Computed values

Ge₅Si [No. 11], (010) surface plane, 8.0-Å-thick slab passivated with hydrogen by r²SCAN -> surface energy referenced to the bulk and molecular H₂ 0.290 J/m²
Ge₃Si₂C [No. 119], (100) surface plane, 5.5-Å-thick slab passivated with hydrogen by GGA-PBEsol -> surface energy referenced to the bulk and molecular H₂ -0.153 J/m²